Simulation summary

Cl/NH-terminated β-Si3N4(0001) (6.0 Cl nm⁻², 6.0 NH nm⁻²), reaction Ru(tmm)(CO)3 → Ru(tmm)(CO)2* + CO (Ru(tmm)(CO)3 = tricarbonyl(trimethylenemethane)ruthenium), cell footprint 1.50 nm² | r²SCAN+rVV10 | Bader charge on the reacting Cl atom in the transition state: -0.79 e | Bader charge on the reacting Ru atom in the transition state: 0.83 e | Bader charge on the reacting C atom in the transition state: 1.16 e